Calculated properties

ωB97M-V//ωB97X-D3(BJ) run on gas-phase dissociation Mo(NtBu)Br → Mo(NtBu) + Br (remark: not checked against measurements; a ground state's spin is unsure) finished: bond dissociation energy at 0 K = 4.31 eV
ωB97M-V//ωB97X-D3(BJ) run on gas-phase dissociation C6H5F → Ph + F, parent molecule: fluorobenzene (remark: not checked against measurements) finished: bond dissociation energy at 0 K = 5.52 eV
r2SCAN-D4//ωB97X-D3(BJ) run on H atom loss from gaseous CHF2O to form COF2, parent molecule: difluoromethoxy radical (remark: not checked against measurements) finished: bond dissociation energy at 0 K = 0.29 eV
B2GP-PLYP-D3(BJ)//ωB97X-D3(BJ) run on gas-phase dissociation InHMe → InH + CH3 (remark: not checked against measurements) finished: bond dissociation energy at 0 K = 1.05 eV